First-principles data

crystal, space group, system, method, result
Be2Si2P3As, P1, "P1 ordered phase, 58% dissimilar pairs", PET-OMat-S+D3(BJ) (machine-learned potential), isotropic shear modulus μ (Hill approximation) 63.97 GPa; VRH-averaged elastic modulus E 156.1 GPa; highest zone-center phonon frequency of the computed cell 637.0 cm⁻¹; energy relative to the C2 ordering 39.12 meV per atom; VRH Poisson's ratio 0.220; longitudinal wave velocity of the polycrystalline aggregate 7.717 km s⁻¹
MgSb2O6 (magnesium antimonate), P-42_1m, in the MgBi2O6 lattice, SevenNet-0 (machine-learned potential), isotropic shear modulus μ (Hill approximation) 51.00 GPa; VRH-averaged elastic modulus E 121.2 GPa; elastic modulus C11 104.0 GPa; elastic modulus C12 19.94 GPa; elastic modulus C13 48.68 GPa; elastic modulus C33 176.3 GPa